DFT results

| formula | symmetry | system | method | remark | result |
|---|---|---|---|---|---|
| V_O at the 180° domain wall parallel to (010) in the polar orthorhombic Pca2₁ phase of HfO2 | - | with the tetragonal pattern reversed and the polar layers in register, which is locally Pbca, charge +2, defect at (0.25, 0.75, 0.25) of the non-polar parent's cell, 3-fold O site, one defect per 53 Å² of wall, wall moving with oxygen crossing the cation plane | PBEsol on r2SCAN+rVV10 geometries | not checked against measurements; uncorrected for its images' field, which can attract the wall | barrier for the wall to step through the defect (easier direction) 0.953 eV; barrier for the wall to step through the defect (harder direction) 1.041 eV; highest overall climb for the wall to pass the defect (easier direction) 1.086 eV; highest overall climb for the wall to pass the defect (harder direction) 1.086 eV |
| wurtzite AlN with Ca on 16.7% of the cation sites and Ge on 16.7% of the cation sites | - | stress-free, one quasi-random Al32Ca8Ge8N48 cell | r²SCAN | not checked against measurements | lattice constant a 3.219 Å; lattice constant c 5.147 Å |
| bare (101) surface of anatase TiO2 | - | ordered monolayer of the amine C18H39N (R-NH2 → RNH2*, R = octadecyl), 5.17 molecules per nm², 2 per cell | rev-vdW-DF2 | this kind of calculation missed its lab check; such tilts were far too large | mean tilt of the tails from the surface normal 26.5 degrees |
| diamond cubic Si | Fd-3m | Mg_Si, charge 0, spin 1, about C3v symmetry, nucleus: Si with 4 Si at 2.34 to 2.36 Å, 5.78 Å from the atom with the most spin, mean of 3 alike | PBEsol on HSE06 geometries | - | net spin on the atom (in its Voronoi cell) 0.009 electrons |
| S-doped asymmetric (10 -6 -4 1)/(8 -6 -2 -9) grain boundary (70°) in hcp Ru | - | lowest arrangement found, 3.97 solute atoms per nm² | RPBE | not checked against measurements; the solute changed the boundary's structure; a lower structure may exist | segregation energy from its most stable site in bulk Ru (negative if bound) (mean per solute atom) -2.97 eV |
| bare Cu(111) surface | - | C atom (bonded to H and 2 C; one of 5 alike) of intact adsorbed aniline, coverage 1.14 per nm² | PBEsol ΔSCF on r2SCAN+rVV10 geometries | not checked against measurements | core-level C 1s binding-energy shift (relative to C bonded to H and 2 C in gaseous aniline, 1.39 and 1.40 Å from its heavy neighbours, after adding the adsorbate-free surface's work function) -0.46 eV |
| beta-Si3N4 | P63/m | interstitial Pt | r²SCAN | - | Bader charge of the Pt atom (defect charge +1) 0.26 e; Bader charge of the Pt atom (defect charge 0) -0.19 e; Bader charge of the Pt atom (defect charge -2) -1.34 e |
| InGaZnO4 quenched into the amorphous state at 3 K ps⁻¹ | - | In atom (neighbours O at 2.12, 2.13, 2.13, 2.16 and 2.23 Å; nearest metal Ga at 3.11 Å; 5.22 Å from the defect) at an O vacancy (charge +1; the missing O was bonded to 1 In, 1 Ga and 1 Zn; nearest metals In at 2.0 Å, Zn at 2.0 Å, Ga at 2.6 Å, Ga at 3.2 Å and In at 3.8 Å) | HSE06 on r2SCAN geometries | not checked against measurements; a learned potential made the glass; it may ionize in a larger cell; this method's Ga and In couplings were 30 to 70% too small in two measured radicals; the isotropic part lacks core polarization; this form is never the stable one in HSE06 | isotropic ¹¹⁵In hyperfine coupling 71.0 MHz; principal ¹¹⁵In hyperfine value (smallest in size) 71.0 MHz; principal ¹¹⁵In hyperfine value (middle in size) 71.0 MHz; principal ¹¹⁵In hyperfine value (largest in size) 72.0 MHz |